Calculated properties

Q: What does r2SCAN+U give for Cu2YO4 in No. 15?
A: The largest atomic moment is 0.64 μB, the magnetisation is 0.00 T and the lead of parallel spins over the best other order is -2 meV per magnetic atom.

Task: estimate the DFT-r2SCAN result for FeSc3C4 in No. 71.
Answer: largest atomic moment 2.13 μB, magnetisation 0.00 T, size of the spin polarisation at Fermi level 0.00 % and lead of parallel spins over the best other order -23 meV per magnetic atom

Task: estimate the r2SCAN+U result for Ni5Ba6O15 in No. 155 (remark: the magnetic order is undecided).
Answer: largest atomic moment 1.69 μB, magnetisation 0.06 T and lead of parallel spins over the best other order 0.0 meV per magnetic atom

Q: What does DFT-r2SCAN give for Y2Gd2O4TeF2 in No. 166?
A: The largest atomic moment is 6.86 μB, the magnetisation is 0.00 T and the lead of parallel spins over the best other order is -5 meV per magnetic atom.

Q: What does DFT-r2SCAN give for CoFe5B2 in No. 38?
A: The largest atomic moment is 3.01 μB, the magnetisation is 2.14 T, the size of the spin polarisation at Fermi level is 2 % and the lead of parallel spins over the best other order is 18 meV per magnetic atom.

Task: estimate the DFT-HSE06 result for MnZnS2 in No. 33.
Answer: largest atomic moment 4.30 μB, magnetisation 0.00 T and lead of parallel spins over the best other order -62 meV per magnetic atom

Task: estimate the DFT-r2SCAN result for WTaTi2N4 in No. 187 (remark: the magnetic order is undecided).
Answer: largest atomic moment 0.20 μB, magnetisation 0.13 T, size of the spin polarisation at Fermi level 69 % and lead of parallel spins over the best other order 0.0 meV per magnetic atom

Task: estimate the r2SCAN+rVV10 result for VIn2Te4 in No. 164 (remark: the magnetic order is undecided).
Answer: largest atomic moment 2.60 μB, magnetisation 0.00 T and lead of parallel spins over the best other order -1 meV per magnetic atom

Task: estimate the DFT-r2SCAN result for NiCo6Fe in No. 225.
Answer: largest atomic moment 2.90 μB, magnetisation 1.95 T, size of the spin polarisation at Fermi level 60 % and lead of parallel spins over the best other order 135 meV per magnetic atom

Q: What does r2SCAN+U give for MnZn3O4 in No. 156?
A: The largest atomic moment is 3.96 μB, the magnetisation is 0.00 T and the lead of parallel spins over the best other order is -125 meV per magnetic atom.

Q: What does DFT-r2SCAN give for Ni2Cu3 in C2/m?
A: The largest atomic moment is 0.41 μB, the magnetisation is 0.00 T, the size of the spin polarisation at Fermi level is 0.00 % and the lead of parallel spins over the best other order is -5 meV per magnetic atom.

Q: What does r2SCAN+U give for NiBeO2 in No. 43?
A: The largest atomic moment is 1.64 μB, the magnetisation is 0.67 T and the lead of parallel spins over the best other order is 4 meV per magnetic atom.

Q: What does DFT-r2SCAN give for HgPt4CsAs in No. 65 (remark: the magnetic order is undecided)?
A: The largest atomic moment is 0.13 μB, the magnetisation is 0.02 T, the size of the spin polarisation at Fermi level is 7 % and the lead of parallel spins over the best other order is 1 meV per magnetic atom.

Q: What does r2SCAN+U give for Fe2BaO4 in No. 36?
A: The largest atomic moment is 3.67 μB, the magnetisation is 0.00 T and the lead of parallel spins over the best other order is -313 meV per magnetic atom.
In the lab, Fe2BaO4 (Cmc21) shows an ordered moment of 4.58 μB (for Fe).

Q: What does r2SCAN+U give for FeRh15O24 in R3?
A: The largest atomic moment is 3.89 μB, the magnetisation is 0.00 T and the lead of parallel spins over the best other order is -5 meV per magnetic atom.

Q: What does DFT-r2SCAN give for Ru3Sr7O13 in No. 55 (remark: the magnetic order is undecided)?
A: The largest atomic moment is 1.10 μB, the magnetisation is 0.22 T, the size of the spin polarisation at Fermi level is 100 % and the lead of parallel spins over the best other order is 0.0 meV per magnetic atom.